First-principles data

Formula, Space group, Method, Remark, Result, measured
In₂Bi(11-20) surface, P6₃/mmc, RPBE, -, E_vac − EF 3.8 eV, -
ZrPd5Ge, P4/mmm, DFT (r2SCAN), -, bulk modulus B0 172 GPa, -
YInSe₃, Cmc2₁, rev-vdW-DF2, -, mass density 4.99 g/cm^3; decomposition energy ΔEd (compound minus competing phases) 35 meV per atom, -
Be₂Ge₂AsP₃, C2, "HSE06 with spin-orbit coupling where it matters, at 300 K", -, "m*_DOS,h (HSE06) 0.43 mₑ", -
Rb₄Ca₃F₁₀, I4/mmm, hybrid DFT (HSE06), -, calculated minimum vertical gap between the valence and conduction bands 8.33 eV, -
CeIrIn₂, Cmcm, DFT (r2SCAN), -, maximum local magnetic moment 0.92 μB; saturation magnetisation μ_0M_s 0.00 T; abs(P(EF)) 0.00 %; ferromagnetic stabilization energy relative to the lowest competing magnetic order -18 meV per magnetic atom, -
FeCo₈Ni₂₃, P4/mmm, DFT (r2SCAN), -, volume 11 Å³ per atom, -
Ti₃MoRe₂(130) surface, Cmmm, DFT (r2SCAN), -, surface energy 2.7 J m⁻², -
gamma-Ca2SiO4, Pnma, hybrid DFT (HSE06), -, calculated minimum vertical gap between the valence and conduction bands 6.06 eV; mass density 2.97 g/cm^3; decomposition energy ΔEd (compound minus competing phases) -35 meV per atom, "density 2.97 g/cm³ (γ (olivine structure), 293 K)"
Ra₃V₄O₁₃, C2/c, DFT (r2SCAN), -, E_f -2.9 eV/atom, -
La₅Ge₂C₂(111) surface, Pnma, r2SCAN+rVV10, perhaps lowered by a distortion, surface energy 1.0 J m⁻², -
MgB12C2, Pm, DFT (r2SCAN), -, E_f -0.2 eV/atom, -